Within r2SCAN, InP (F-43m) (under a constant hydrostatic pressure of 4 GPa, in tension along [111], other stresses relaxed, stress and strain counted from the hydrostatic state) is found to have a separation of the indium–phosphorus neighbours most extended by the load at 12.5% applied tensile strain of 2.699 Å and a separation of the indium–phosphorus neighbours most extended by the load at 15% applied tensile strain of 2.757 Å.